We ran HSE03 on Ni2Te in Cmcm, orthorhombic (in the Ni2Se lattice) and found that its theoretical bandgap energy is 0.00 eV.
When KH2PO3Se in Cm, monoclinic ([100], [010] shear strain component = +1.2%) is calculated with HSE06@PBE, the theoretical bandgap energy is 5.13 eV.
We ran GW (G0W0 from r²SCAN) on ScSb3Se4Te2 in Cm (-3% uniaxial strain along [010]) and found that its theoretical bandgap energy is 0.99 eV.
When TaAs2 in C2/m (+2% biaxial strain in the (001) plane) is calculated with HSE06, the theoretical bandgap energy is 0.00 eV.
We ran HSE06 on thoreaulite (Ta2SnO6) (under 5 GPa) and found that its theoretical bandgap energy is 2.99 eV.
When Chevrel-phase Mo3S4 ([11-20], [0001] shear strain component = +1.5%) is calculated with HSE06, the theoretical bandgap energy is 0.00 eV. In experiments on unstrained Mo3S4 (Mo6PbS8 type, R-3), the band gap is 0 eV (a metal, no gap).
When hafnium silicate in Cmmm, orthorhombic is calculated with GW (G0W0 from PBE), the theoretical bandgap energy is 3.76 eV. Experiment gives HfSiO4 (amorphous) a band gap of 6.0 eV.
When MnGeO2 in Cmc2_1, orthorhombic ((010)-plane biaxial strain: -2%) is calculated with HSE06, the theoretical bandgap energy is 2.38 eV.
When Zr2MnIr2CuAl2 in P-4m2, tetragonal (ordered P-4m2 structure with 100% unlike-atom pairs) is calculated with MS-PBEl, the theoretical bandgap energy is 0.00 eV.
We ran r2SCAN on CoAg in P3m1, trigonal and found that its theoretical bandgap energy is 0.00 eV.
We ran HISS on NiTi in P-3 (+3.38% shear strain between [0001] and [1-100]) and found that its theoretical bandgap energy is 0.00 eV. In experiments on unstrained NiTi (austenite, Pm-3m), the band gap is 0 eV (metallic, no gap).
When IrPdGe in P4/nmm, tetragonal (+2% biaxial (100) strain at constant perpendicular cell length) is calculated with PBEsol, the theoretical bandgap energy is 0.00 eV.
When SrPdIrAl5 in Imm2, orthorhombic is calculated with HSE06, the theoretical bandgap energy is 0.00 eV.
We ran WC on PtAu2AgIn2 in R3m, rhombohedral (under 1.5 GPa) and found that its theoretical bandgap energy is 0.00 eV.
We ran HSE06 on MoSi2-type Au2Al and found that its theoretical bandgap energy is 0.00 eV. Measurements on Au2Al (phase not stated) find a band gap of 0 eV (metallic, no gap).
We ran HSE06 on MgCdZn2S4 in I-42m (+1.5% biaxial strain in the (001) plane) and found that its theoretical bandgap energy is 3.11 eV.
When Sn3Te4 in R-3m, rhombohedral is calculated with HSE12s, the theoretical bandgap energy is 0.00 eV.
When Na2SiSe3 in Cmc2_1, orthorhombic ((001)-plane biaxial strain: -1%) is calculated with M08-HX, the theoretical bandgap energy is 5.20 eV.
We ran PBEsol on RbTaP2O8 in C2/m, monoclinic and found that its theoretical bandgap energy is 3.39 eV.
We ran LDA on chromium diboride in Cmmm, orthorhombic (two-up, two-down spin sequence) and found that its theoretical bandgap energy is 0.00 eV. When CrB2 (P6/mmm) is measured, the band gap is 0 eV (a metal, no gap).
When C10H15N3S8 in P1 is calculated with rev-vdW-DF2, the theoretical bandgap energy is 1.48 eV.
When AlMo5 in Cmmm, orthorhombic ((010)-plane biaxial strain: -1.5%) is calculated with HSE06, the theoretical bandgap energy is 0.00 eV.
When PbH4 in C2/c is calculated with HSE06+D3(BJ), the theoretical bandgap energy is 4.86 eV.
When TiPdGe in Pnma, orthorhombic (ε_[001] = -0.5%, uniaxial) is calculated with PBEsol, the theoretical bandgap energy is 0.00 eV.